Simulation summary

Y2Pt9Ag [#123], neutral antisite platinum on the yttrium sublattice, 24-atom supercell, referenced to the pure elements by MACE-MPA-0 (machine-learned potential) => formation enthalpy 4.24 eV
Ir3Rh [#123], neutral iridium vacancy (next to 12 Ir), supercell size: 32 atoms, chemical potential limit: Ir-rich by hybrid DFT (HSE06) (remark: doubtful: it includes the strain energy of another functional's geometry) => formation enthalpy 2.20 eV
MgSe2 [R-3m], neutral Mg vacancy, 24-atom cell, Se-rich by PET-OMAD-S (machine-learned potential) (remark: doubtful: the cell's symmetry or starting geometry may have kept it from a lower structure) => formation enthalpy 1.19 eV
MgCd3S2Se2 [Amm2], neutral S vacancy (next to 2 Cd and 2 Mg), 32-atom cell, from the pure elements by DFT (r2SCAN) => formation enthalpy 3.69 eV
HfSn3O8 [#8], neutral tin vacancy (site 3 of 3), 36-atom supercell, referenced to the pure elements by SevenNet-0 (machine-learned potential) => formation enthalpy 10.09 eV
Ni3Sn7 [#229], neutral antisite tin on the nickel sublattice, supercell size: 40 atoms, chemical potential limit: Sn-rich by optPBE-vdW (remark: doubtful: it includes the strain energy of another functional's geometry) => formation enthalpy 2.12 eV
Mg2Cd2S3Te [#65], neutral tellurium vacancy, 32-atom supercell, referenced to the pure elements by DFT (PBEsol) => formation enthalpy 1.09 eV
InGa2P2Sb [#8], neutral phosphorus vacancy (next to 3 Ga and 1 In), 36-atom supercell, referenced to the pure elements by DFT (LDA) (remark: doubtful: it includes the strain energy of another functional's geometry) => formation enthalpy 2.77 eV
La3Co2Sn7 [#10], neutral tin vacancy (site 1 of 4), 24-atom supercell, referenced to the pure elements by hybrid DFT (HSE06) (remark: doubtful: it includes the strain energy of another functional's geometry) => formation enthalpy 1.22 eV
PbMn2I6 [#12], neutral iodine vacancy (next to 1 Mn and 2 Pb), 36-atom supercell, referenced to the pure elements by rVV10 => formation enthalpy 2.53 eV
La2Au3AgSi4 [#115], neutral silicon vacancy (site 2 of 3), 30-atom supercell, referenced to the pure elements by DFT (r2SCAN) => formation enthalpy -0.01 eV
La5Ti2O12 [#12], neutral lanthanum vacancy (site 2 of 3), 38-atom supercell, referenced to the pure elements by r2SCAN+SOC (remark: doubtful: it includes the strain energy of another functional's geometry) => formation enthalpy 15.40 eV
SnGe8Si3 [#6], neutral silicon vacancy (site 3 of 3), 24-atom supercell, referenced to the pure elements by DFT (LDA) (remark: doubtful: it includes the strain energy of another functional's geometry) => formation enthalpy 2.22 eV
In3Al3PAs5 [#146], neutral antisite phosphorus on the aluminum sublattice (site 2 of 3), 24-atom supercell, referenced to the pure elements by hybrid DFT (HSE06) (remark: doubtful: it includes the strain energy of another functional's geometry) => formation enthalpy 3.03 eV
MgY2Sc [#99], neutral native magnesium interstitial, 32-atom supercell, referenced to the pure elements by OFR2 (remark: doubtful: it includes the strain energy of another functional's geometry) => formation enthalpy 1.45 eV
Sb4SSeTe4, neutral tellurium vacancy (site 1 of 4) in a sheet, 20-atom supercell, referenced to the pure elements by DFT (LDA) (remark: doubtful: it includes the strain energy of another functional's geometry) => formation enthalpy 1.75 eV